First-principles data

bridgmanite (MgSiO3) (space group #62) was studied in HSE06, where its calculated lowest direct bandgap equals 8.037 eV. As measured, MgSiO3 (enstatite, Pbca) has a band gap of 8.8 eV (300 K, normal-incidence specular reflectance).
Ir5Pt3 (space group #123) (on the lattice of Ir5Rh3) was studied in HISS, where its calculated electronic band gap equals 0.0 eV.
RhSn2 (space group Fm-3m) (-1% biaxial strain in the (001) plane) was studied in N12 (remark: without LO-TO splitting), where its highest Γ-point phonon frequency equals 169 cm⁻¹.
Ca3BBiO3 (space group P63/mmc) was studied in MACE-MPA-0+D3(BJ) (machine-learned potential), where its c44 equals 34.07 GPa, its isotropic Poisson ratio (VRH) equals 0.213, its isotropic aggregate VP equals 4.909 km/s, its speed of sound (shear waves, polycrystal) equals 2.965 km/s and its Debye temperature derived from elastic moduli equals 371.6 K.
CuSbAs2 (space group #122) was studied in r²SCAN, where its minimum optical phonon frequency ω_min at the Γ point (imaginary modes negative) equals 65.03 cm⁻¹.
Within PBEsol+U, ZnTe (space group F-43m) (+3% shear strain between [001] and [110]) is found to have a strain energy per atom of 2.500 meV/atom and a tangential stress of 0.950 GPa.
Within PBEsol, LaPbSOCl (space group Pm) is found to have a volume of 25 A^3/atom.
ordered GeSe0.5Te0.5 (space group #160) (+2% biaxial strain in the (0001) plane) was studied in rev-vdW-DF2, where its unit-cell parameter a equals 4.065 angstrom, its c-axis length equals 22.90 angstrom, its ρ equals 5.349 g cm⁻³, its mean nearest-neighbour distance equals 2.741 angstrom, its shortest bond length from Te to its first coordination sphere equals 2.816 angstrom and its maximum first-shell bond length around tellurium equals 2.816 angstrom.